With DFT (PBEsol), we obtain for ordered YNi4Ga0.5Al0.5 (space group No. 65) a N(E) within ~0.4 eV of EF of 0.657 states/eV per atom.
With DFT (PBEsol), we obtain for SmScCo4 (space group No. 216) (remark: doubtful) a N(E) within ~0.4 eV of EF of 1.939 states/eV per atom, a spin polarisation in the vicinity of the Fermi level of 73.17 % and a maximum local spin moment of 5.418 μ_B.
Calculations on the point defect Zr_Ti in Be4TiV (space group No. 216) (25% Zr doping) with r2SCAN meta-GGA yield a N(E) within ~0.4 eV of EF of 0.354 states/eV per atom, a spin polarisation in the vicinity of the Fermi level of -47.00 %, a total magnetization of the cell of 10.59 μ_B and a maximum local spin moment of 1.790 μ_B.
Calculations on the point defect Al_Mg in MgYTl (space group No. 189) (16.7% Al doping) with DFT (PBE) yield a N(E) within ~0.4 eV of EF of 0.420 states/eV per atom.
With PBE+rVV10L, we obtain for NaSn2As2 (space group No. 12) (remark: doubtful) a N(E) within ~0.4 eV of EF of 0.306 states/eV per atom.
With DFT (PBEsol), we obtain for ordered Hf0.6Zr0.4N (space group No. 12) a N(E) within ~0.4 eV of EF of 0.314 states/eV per atom.
With MS2, we obtain for Mn2CoCuSb2 (space group No. 115) a N(E) within ~0.4 eV of EF of 0.321 states/eV per atom, a spin polarisation in the vicinity of the Fermi level of 63.78 % and a maximum local spin moment of 3.826 μ_B.
With AM05, we obtain for the point defect Zr_Hf in HfTi2C3 (space group No. 164) (1 of 4 replaced) a N(E) within ~0.4 eV of EF of 0.161 states/eV per atom.
Calculations on CaAg (space group No. 63) with PBE+D3(BJ) yield a N(E) within ~0.4 eV of EF of 0.557 states/eV per atom.
With DFT (PBE), we obtain for the point defect B_C in Si3C (space group No. 115) (1 of 8 replaced) (remark: doubtful) a N(E) within ~0.4 eV of EF of 0.171 states/eV per atom.
Calculations on the point defect Bi_Si (next to 4 Si) in ordered Sn0.25Ge0.125Si0.625 (space group No. 160) (1 of 20 replaced) with DFT (PBEsol) yield a N(E) within ~0.4 eV of EF of 0.144 states/eV per atom.
Calculations on Al substituting for Si (next to 4 C) in Si3C2Ge (space group I-4m2) (1 in 15) with DFT (PBE) yield a N(E) within ~0.4 eV of EF of 0.182 states/eV per atom.
Calculations on the point defect Cd_Pb in La5Pb3 (space group No. 193) (8.33% Cd doping) with DFT (PBE) yield a N(E) within ~0.4 eV of EF of 1.180 states/eV per atom.
Calculations on GeSb2Se2Te2 (space group No. 166) with r2SCAN meta-GGA (remark: doubtful: the average over energy may be far from the value at the Fermi level itself, and can even change the other way) yield a N(E) within ~0.4 eV of EF of 0.302 states/eV per atom.
With DFT (PBEsol), we obtain for indium monobismuthide (space group No. 129) a N(E) within ~0.4 eV of EF of 0.342 states/eV per atom.
With RPBE, we obtain for a neutral Sr vacancy in SrAuSi3 (space group I4mm) (25-atom cell) a N(E) within ~0.4 eV of EF of 0.330 states/eV per atom.